| crystal | case | functional | remark | result |
|---|---|---|---|---|
| amorphous In-Ga-Zn oxide (In:Ga:Zn = 1:4:1) | Ga atom (neighbours O at 1.81, 1.85 and 1.93 Å; H at 1.57 Å; nearest metal Ga at 3.08 Å; 1.57 Å from the defect) at an O vacancy holding one H (charge -1; as H on metal; the missing O was bonded to 2 Ga and 1 Zn; nearest metals Zn at 1.6 Å, Ga at 1.7 Å, Ga at 1.9 Å, Ga at 3.2 Å and Ga at 3.2 Å) | DFT-r2SCAN | such values missed their lab check; a learned potential made the glass; metals trap two of the electrons, and in HSE06 such forms are almost never as stable as charge +1 | gallium-71 quadrupolar coupling C_Q 28.5 MHz; asymmetry parameter η of the electric field gradient tensor 0.26 |
| amorphous GaZnO_x (Ga/Zn = 5/1) | Ga atom (bonded to 4 O; 3.57 Å from the defect) at interstitial H (charge -1; as a hydroxyl; nearest metals Ga at 2.4 Å, Ga at 2.6 Å, Zn at 2.7 Å, Ga at 3.0 Å and Ga at 3.2 Å) | HSE06 on r2SCAN geometries | such values missed their lab check; a learned potential made the glass; metals trap two of the electrons; includes a lasting rearrangement of the glass | gallium-71 quadrupolar coupling C_Q -18.4 MHz |
| amorphous form of Ga2O3 | Ga atom (bonded to 5 O; 2.92 Å from the defect) at interstitial H (charge +1; as a hydroxyl; nearest metals Ga at 2.3 Å, Ga at 2.6 Å, Ga at 2.7 Å, Ga at 2.7 Å and Ga at 2.9 Å) | HSE06 on r2SCAN geometries | such values missed their lab check; a learned potential made the glass | gallium-71 quadrupolar coupling C_Q 11.7 MHz |
| amorphous GaZnO_x (Ga/Zn = 1/1) | Ga atom (bonded to 4 O; 2.57 Å from the defect) at interstitial H (charge -1; as a hydroxyl; nearest metals Ga at 2.4 Å, Ga at 2.6 Å, Zn at 2.7 Å, Ga at 2.8 Å and Ga at 2.8 Å) | DFT-r2SCAN | such values missed their lab check; a learned potential made the glass; metals trap two of the electrons | gallium-71 quadrupolar coupling C_Q 20.8 MHz; asymmetry parameter η of the electric field gradient tensor 0.35 |